amorphous InGaZnO4, Zn atom (neighbours O at 1.90, 1.96 and 2.10 Å; H at 1.72 Å; nearest metal Zn at 2.94 Å; 1.72 Å from the defect) at an O vacancy holding one H (charge -1; as H on metal; the missing O was bonded to 3 In and 1 Zn; nearest metals In at 2.1 Å, Zn at 2.3 Å, In at 2.5 Å, In at 2.8 Å and Ga at 3.0 Å) by HSE06 ΔSCF on r2SCAN geometries (remark: not checked against measurements; a learned potential made the glass; it may ionize in a larger cell; metals trap two of the electrons, and in HSE06 such forms are almost never as stable as charge +1; includes a lasting rearrangement of the glass; without the cell's charged background, about 0.2 eV higher per unit of positive charge) => core-level Zn 2p binding-energy shift (relative to its element's mean in the defect-free film) 0.22 eV
zinc monoxide, sodium incorporated on the zinc sublattice, charge -1, atom: Zn with 4 O at 1.91 to 1.99 Å, 3.2 Å from the defect by PBEsol ΔSCF on r2SCAN geometries (remark: such values missed their lab check, which had only other elements) => core-level Zn 2p binding-energy shift (relative to the perfect crystal) -0.50 eV
amorphous In-Ga-Zn oxide (In:Ga:Zn = 1:1:2), Zn atom (with a share of the trapped electrons; neighbours O at 1.96, 1.99 and 2.48 Å; nearest metal Zn at 2.40 Å; 1.63 Å from the defect) at an O vacancy (charge 0; the missing O was bonded to 1 In, 1 Ga and 2 Zn; nearest metals Zn at 1.6 Å, Zn at 1.7 Å, In at 2.1 Å, Ga at 2.9 Å and Ga at 3.7 Å) by HSE06 ΔSCF on r2SCAN geometries (remark: not checked against measurements; a learned potential made the glass; includes a lasting rearrangement of the glass) => core-level Zn 2p binding-energy shift (relative to its element's mean in the defect-free film) 0.08 eV
a-GaZnO (Ga:Zn = 1:5), Zn atom (neighbours O at 1.95, 1.96, 2.06, 2.12 and 2.31 Å; nearest metal Zn at 2.87 Å), non-defective cell, melt-quench realization 2 by HSE06 ΔSCF on r2SCAN geometries (remark: not checked against measurements; a learned potential made the glass) => core-level Zn 2p binding-energy shift (relative to its element's mean in the defect-free film) -0.10 eV
a-InGaZnO (In:Ga:Zn = 1:3:2), Zn atom (neighbours O at 1.90, 2.01, 2.08 and 2.20 Å; nearest metal Zn at 3.04 Å; 3.81 Å from the defect) at an O vacancy (charge +2; the missing O was bonded to 3 Ga; nearest metals Ga at 1.7 Å, Ga at 1.9 Å, Zn at 3.1 Å, Zn at 3.3 Å and Ga at 3.4 Å) by LAK ΔSCF on r2SCAN geometries (remark: not checked against measurements; a learned potential made the glass; includes a lasting rearrangement of the glass; without the cell's charged background, about 0.2 eV higher per unit of positive charge) => core-level Zn 2p binding-energy shift (relative to its element's mean in the defect-free film) 0.60 eV
a-GaZnO (Ga:Zn = 1:2), Zn atom (with a share of the trapped electrons; neighbours O at 1.95 and 2.09 Å; nearest metal Ga at 2.49 Å; 1.45 Å from the defect) at an O vacancy (charge 0; the missing O was bonded to 1 Ga and 2 Zn; nearest metals Zn at 1.4 Å, Ga at 1.5 Å, Zn at 2.2 Å, Ga at 3.2 Å and Ga at 3.5 Å) by r2SCAN ΔSCF (remark: not checked against measurements; a learned potential made the glass) => core-level Zn 2p binding-energy shift (relative to its element's mean in the defect-free film) 0.37 eV